DFT results

Crystal	System	Functional	Remark	Result
amorphous multicomponent oxide with In, Ga and Zn cations in a mole ratio of 1:3:2	O atom (bonded to 1 In, 1 Ga and 2 Zn; 3.04 Å from the defect) at an O vacancy (charge 0; the missing O was bonded to 2 Ga and 1 Zn; nearest metals Ga at 1.5 Å, Ga at 1.5 Å, Zn at 2.0 Å, Ga at 2.9 Å and Zn at 3.5 Å)	r2SCAN	not checked against measurements; a learned potential made the glass; with the core hole its sign may differ	initial-state chemical shift of the O 1s binding energy from its mean in the defect-free film 0.23 eV; change in the atom's initial-state O 1s binding energy on introducing the defect -0.06 eV
adsorbed CF2O on Rh(100)	-	RPBE//rev-vdW-DF2	the same calculation in rev-vdW-DF2 missed its lab check; some starts fell apart, so it may be short-lived	adsorbate binding energy (negative = attractive) 0.16 eV; energy of formation from H2O(g), CH4(g), HF(g) and H2(g) 3.16 eV
vacant O site near the interface of SiO2 on the (110) surface of Si0.75Ge0.25 strained to Si	3.4 Å inside amorphous SiO2 from interface 2, site coordinated by 2 Si, Fermi level at the valence band maximum of Si0.75Ge0.25, relative to O2 molecules	r2SCAN	one site in one model; its rebonding leaves an atom further out short of a bond; not checked against measurements	formation energy of the +2 charge state 6.58 eV
H-free amorphous silicon oxycarbide with 9 at.% C (Si42C10O64 model)	reaction Si-C + CH3OH → Si-OCH3 + H-C of one molecule with one Si-C bond, Si–C 1.92 Å, one bond taken as typical, target Si linked to 2 O and 2 C, outgoing C linked to 4 Si at 100°/110°/113° to the bond	r²SCAN+rVV10	the glass is a bond-switching model	zero-point correction ΔE_ZPE for the intact molecule adjacent to the bond before reaction (vs. isolated molecule and pristine glass) 0.04 eV; zero-point energy (ZPE) contribution to the transition state energy, referenced to the isolated molecule and the empty glass -0.06 eV; zero-point energy correction to the reaction energy (relative to the free gas and the empty glass) 0.10 eV